According to r2SCAN+rVV10, MgPSeS2 (space group C2/m, monoclinic) has a mh* (DOS) of 2.2 m_0, a valence band effective density of states Nv at 300 K of 8.1e+19 per cm³ and an energy spacing of the two uppermost valence bands of 0.13 eV.

At the r2SCAN level, Ni3Ti3Ge2Si (space group P-62m, hexagonal) shows an elastic stiffness C11 of 282 GPa, an elastic stiffness C12 of 118 GPa, an elastic stiffness C13 of 130 GPa, an elastic stiffness C33 of 276 GPa and an elastic stiffness C44 of 122 GPa.

At the r2SCAN+rVV10 shifted to the HSE06 gap level, Cs2KRuCl6 (space group Fm-3m) shows a coefficient of direct absorption for 589 nm light of 0.00 per μm and an ideal solar cell efficiency η (thickness L = 0.5 μm, direct absorption) of 5.7 %.

At the r2SCAN+rVV10 level, Cs2CaCdI6 (space group P-3m1) shows an electron DOS effective mass of 0.90 m_0, a Nc at 300 K of 2.1e+19 per cm³, an energy separation to the next conduction band of 1.48 eV, a hole eff. mass of 1.4 m_0, a mh* (DOS) of 1.6 m_0 and a valence band effective density of states Nv at 300 K of 5.1e+19 per cm³.

According to r2SCAN, In2ZnPd2 (space group P-3m1, trigonal) has an interband contribution to ε2 at 3 eV of 14 and an interband contribution to ε2 at 5 eV of 5.8.

At the r2SCAN level, CdGa2SiO6 (space group C2/c) shows a distance to the convex hull of 77 meV/atom, an atomisation energy per atom of 5.00 eV per atom and a density ρ of 5.08 g/cc.

At the HSE06 level, CeLaH2Se2 (space group P-6m2, hexagonal) shows a calculated smallest direct band-gap energy Eg,dir of 2.68 eV.

According to r2SCAN, IrRhFe14 (space group P4/mmm, tetragonal) has a mean net atomic charge of Fe from Bader analysis of 0.15 e, a mean net atomic charge of Rh from Bader analysis of -0.86 e and a mean net atomic charge of Ir from Bader analysis of -1.25 e.

According to r2SCAN, GaIn3Ba4 (space group Pmm2, orthorhombic) has a net magnetization of 0.0 Bohr magnetons per atom.

At the r2SCAN level, Sn2In2Sr3 (space group Immm, orthorhombic) shows an In 5s electron count per atom (filled states) of 1.2, an indium 5s band centre (filled states only, Fermi level at zero) of -6.05 eV, an In 5p electron count per atom (filled states) of 2.6, an indium 5p band centre (filled states only, Fermi level at zero) of -2.43 eV, a Sn 5s electron count per atom (filled states) of 1.5 and a tin 5s band centre (filled states only, Fermi level at zero) of -7.27 eV.

At the r2SCAN level, AlZnCuV (space group P4mm, tetragonal) shows an Al 3p electron count per atom (filled states) of 2.6 and an aluminum 3p band centre (filled states only, Fermi level at zero) of -4.17 eV.

According to r2SCAN, Hf2ScYP4 (space group P2/m, monoclinic) has an average Bader volume per Y atom of 14.1 Å^3, an average Bader volume per Sc atom of 10.9 Å^3, an average Bader volume per Hf atom of 13.4 Å^3 and an average Bader volume per P atom of 25.4 Å^3.

At the r2SCAN level, CaLaNiRh (space group Amm2) shows a L* value of 78, a CIELAB a* of 0.00, a b* (CIELAB color) of -1 and a metric chroma C*ab of 1.

At the r2SCAN level, Al2SrGe2 (space group I4/mmm, tetragonal) shows an interband contribution to ε2 at 3 eV of 30 and an interband contribution to ε2 at 5 eV of 8.9.

According to r2SCAN, InZr2N (space group R-3m, rhombohedral) has a L* value of 80, a CIELAB a* of 1, a b* (CIELAB color) of 2 and a metric chroma C*ab of 2.

According to r2SCAN, EuCdB5O10 (space group P21/c) has a B 2p electron count per atom (filled states) of 1.1, a band center ε_2p − E_VBM of occupied B states of -5.24 eV, an O 2p electron count per atom (filled states) of 4.9 and a band center ε_2p − E_VBM of occupied O states of -3.06 eV.

According to r2SCAN, AuPt6Ni (space group P4/mmm, tetragonal) has an electric field gradient (EFG) Vzz at nickel nuclei of 7.89 ×10²¹ V/m², an EFG asymmetry parameter η at the Ni site of 0.00, a magnitude of the Ni quadrupole coupling constant of 30.9 MHz and a highest Ni NQR frequency of 15.5 MHz.

According to r2SCAN, AuSc6As2Se3 (space group C2/m, monoclinic) has an average Bader volume per Sc atom of 11.3 Å^3, an average Bader volume per Au atom of 32.2 Å^3, an average Bader volume per As atom of 30.0 Å^3 and an average Bader volume per Se atom of 29.6 Å^3.

According to HSE06, Co2FeV3(PO4)6 (space group P1) has a calculated smallest direct band-gap energy Eg,dir of 1.58 eV.

According to r2SCAN, Ag3Au (space group I4/mmm) has an interband contribution to ε2 at 0.5 eV of 44, an interband contribution to ε2 at 0.75 eV of 33, an interband contribution to ε2 at 1 eV of 9.7, an interband contribution to ε2 at 1.25 eV of 4.5, an interband contribution to ε2 at 1.5 eV of 2.5 and an interband contribution to ε2 at 2 eV of 1.0.

At the r2SCAN level, WEuRaKO6 (space group F-43m, cubic) shows a Eu-projected spin moment magnitude from a calculation with spin-orbit coupling of 5.90 μ_B and a spin contribution to the total magnetic moment with SOC of 5.97 μB per formula unit.

At the r2SCAN level, 121Sb Mössbauer spectroscopy of Au2SrSb (space group Cmcm, orthorhombic) shows a Sb Mössbauer isomer shift with respect to InSb of -0.60 mm/s, an electric quadrupole interaction parameter eQV_zz for antimony of -4.14 mm/s, an electric field gradient (EFG) Vzz at antimony nuclei of 9.45 ×10²¹ V/m² and an EFG asymmetry parameter η at the Sb site of 0.95.

According to r2SCAN+U, KFe3(SeO4)2(OH)6 (space group R-3m) has an electric field gradient (EFG) Vzz at hydrogen nuclei of 3.79 ×10²¹ V/m², an EFG asymmetry parameter η at the H site of 0.07, a magnitude of the H quadrupole coupling constant of 0.262 MHz, a highest H NQR frequency of 0.201 MHz, an electric field gradient (EFG) Vzz at selenium nuclei of -3.54 ×10²¹ V/m² and an EFG asymmetry parameter η at the Se site of 0.01.

According to r2SCAN shifted to the HSE06 gap, K3Cd2ZnF9 (space group P-3m1) has a direct absorption onset at α = 1 μm⁻¹ of 7.35 eV, a calculated energy difference ΔE (absorption onset minus band gap) of 1.94 eV, a direct absorption onset at α = 10 μm⁻¹ of 7.61 eV, a coefficient of direct absorption for 589 nm light of 0.00 per μm and an ideal solar cell efficiency η (thickness L = 0.5 μm, direct absorption) of 0.0 %.

At the r2SCAN level, AuPt9Pd2 (space group P4/mmm, tetragonal) shows a Pd-projected spin moment magnitude from a calculation with spin-orbit coupling of 0.00 μ_B, a Pt-projected spin moment magnitude from a calculation with spin-orbit coupling of 0.00 μ_B and a spin contribution to the total magnetic moment with SOC of 0.00 μB per formula unit.

At the HSE06 level, YSrNaCl6 (space group P-31c, trigonal) shows a calculated band gap of 6.3 eV.

According to r2SCAN, Au4Cu5 (space group I4/mmm, tetragonal) has a V/N of 14 A^3/atom.

According to r2SCAN, AlNiFeV (space group F-43m, cubic) has an interband contribution to ε2 at 3 eV of 24 and an interband contribution to ε2 at 5 eV of 5.6.

According to r2SCAN+rVV10, MgInF3 (space group C2/m) has a conduction-band effective mass of 0.73 m_0.

According to r2SCAN, Ba2RhPt3Ge4 (space group P-4m2) has an electric field gradient (EFG) Vzz at barium nuclei of 1.28 ×10²¹ V/m², an EFG asymmetry parameter η at the Ba site of 0.85, a magnitude of the Ba quadrupole coupling constant of 7.33 MHz, a highest Ba NQR frequency of 4.08 MHz, an electric field gradient (EFG) Vzz at rhodium nuclei of 3.63 ×10²¹ V/m² and an EFG asymmetry parameter η at the Rh site of 0.00.

At the r2SCAN+rVV10 level, Sr4Te3S (space group P2/c) shows an average Bader volume per Sr atom of 20.3 Å^3, an average Bader volume per Te atom of 51.6 Å^3 and an average Bader volume per S atom of 40.2 Å^3.

According to r2SCAN+rVV10, La5AsSe4 (space group I4/mmm, tetragonal) has an unscreened free-carrier plasma energy ħω_p of 4.66 eV, a smallest eigenvalue of the unscreened plasma frequency tensor of 4.27 eV, an energy of the lowest plasmon mode of 11.29 eV, an absorptance averaged over the solar spectrum in the opaque limit of 51 %, a luminous transmittance T_lum for a 10 nm thin film of 69 % and a width of the hyperbolic frequency range of 0.00 eV.